DFT results

Calculations on one impact of a neutral 15 eV Ar atom on bare MgO(100) slab (incident along the normal, aimed at a point 0.1 Å from the highest Mg atom, on a line that passes 0.10 Å from Mg at the top and 0.09 Å from O 2.1 Å below the top, slab at 0 K) with r2SCAN molecular dynamics (remark: not checked against measurements; one trajectory, not a mean) yield an angle between the outgoing direction of the reflected Ar and the surface normal of 6 degrees and an angle through which the reflected Ar projectile is deflected from its original direction of 174 degrees.